When NbCo$_{2}$Ni (0001) (space group R$\bar{3}$m) (film thickness 18.5 Å) is calculated with LDA, the net moment is 0.17 μB per atom.
We ran r²SCAN on Co$_{3}$PdNi (11$\bar{2}$0) (space group R3m) (film thickness 6.4 Å) and found that its net moment is 1.35 μB per atom.
When a film, in (11$\bar{2}$0) orientation, of TiVC$_{2}$ (thickness: approx. 7 Å, indexing: ordered cell) is calculated with PBEsol, the net moment is 0.13 μB per atom.
We ran HSE12s on TiVRuSn (space group F$\bar{4}$3m) and found that its net moment is 0.75 μB per atom.